tetragonal CrAu5As (space group P4/mmm, No. 123) by PBEsol+DMFT (remark: not the ground state) -> largest long-lived d-shell local moment in the paramagnetic state 4.464 μB, highest instantaneous on-site magnetic moment of the d electrons 4.527 μB
trigonal SnHfMoS6 (space group P3m1, No. 156), at 2 GPa by PBEsol+DMFT -> largest long-lived d-shell local moment in the paramagnetic state 0.374 μB, highest instantaneous on-site magnetic moment of the d electrons 1.889 μB, mass enhancement m*/m 1.345